Ta₄GaTeSe₃S₄ in R3m
functional: DFT-PBEsol
bulk modulus: 73 GPa

ordered Zr₀.₅Ti₀.₅O₂ in I4₁md, (110) surface, film thickness 4.7 Å
functional: DFT (LDA)
electron affinity: 4.31 eV

Ti₅Ga₁₁ in P4mm, Cd at the Ga position (CdGa) (site 7 of 7), 4.55% Cd-doped
functional: r²SCAN+SOC
density of states within about 0.4 eV of the Fermi level: 0.377 states/eV per atom

Rb₂NaHoF₆ in I4/m
functional: DFT-HSE06
calculated widest gap near the Fermi level: 7.495 eV
calculated gap between filled and empty levels: 7.495 eV
largest spin moment on one atom: 3.933 μB